Within MGGAC, TaTiCo6 (I4mm) (1 + 1 superlattice) (remark: doubtful) is found to have a magnetization M of 0.74 μB per atom.

Within DFT-PBEsol, Fe4Co2SiGe (P-4m2) (1 + 1 superlattice) is found to have a magnetization M of 1.23 μB per atom.